DFT results

r2SCAN+rVV10//rev-vdW-DF2 predicts that CH2CHCHC* dissociation to CHCHCHC* + H* over the Ru/Si-terminated CsCl-type RuSi(110) slab (remark: the same calculation in rev-vdW-DF2 missed its lab check) has an energy barrier for the surface reaction from the adsorbed initial state of 0.88 eV.